Calculated properties

WMoGeSi3 [Cm] | r²SCAN | density of states within about 0.2 eV of the Fermi level 0.076 states/eV per atom
rock salt vanadium(IV) carbide | GGA-PBE | density of states within about 0.2 eV of the Fermi level 0.568 states/eV per atom | mean Fermi velocity 4.654 10⁵ m/s | shear modulus (Hill average) 219.2 GPa | Young's modulus (Hill average) 531.8 GPa | elastic constant C11 652.8 GPa | elastic constant C12 136.8 GPa; vs experiment: shear modulus = 159 GPa, Young's modulus = 422 GPa
D03 Ni3Sn | PW91 | density of states within about 0.2 eV of the Fermi level 0.708 states/eV per atom | mean Fermi velocity 4.678 10⁵ m/s
ZrTi3Si3Ge [Pm], -4.5% (001) biaxial strain | r²SCAN | density of states within about 0.2 eV of the Fermi level 0.368 states/eV per atom